gaseous Mo(NtBu)F, name: (tert-butylimido)fluoromolybdenum
functional: ωB97X-D3(BJ)
Mo–N interatomic distance: 1.721 angstrom
Mo–F interatomic distance: 1.923 angstrom
F–Mo–N interatomic angle: 156 °

gas-phase protolysis MoH2Cp2 + N2H4 → MoH2(NH2NH)Cp + CpH
functional: ωB97X-D3(BJ)
new Mo–N bond length in the first product: 1.93 angstrom
Mo-N Mayer BO (bond formed, product 1): 1.26
charge on Mo in the first product from Hirshfeld population analysis: 0.38 e
length of the newly formed H–C bond in the second product: 1.11 angstrom
Mayer bond order (MBO) of the newly formed H–C bond in the second product: 0.92

gaseous Mo(NH2)3, name: triamidomolybdenum
functional: ωB97X-D3(BJ)
distance from central Mo to ligand N: 1.959 angstrom
angle between two Mo–N bonds: 120 °

gaseous Mo(NtBu)2Me⁺, singlet, cation of: bis(tert-butylimido)(methyl)molybdenum
functional: ωB97X-D3(BJ)
distance from central Mo to ligand N: 1.694 angstrom
distance from central Mo to ligand C: 2.085 angstrom
C–Mo–N interatomic angle: 98 °
angle between two Mo–N bonds: 109 °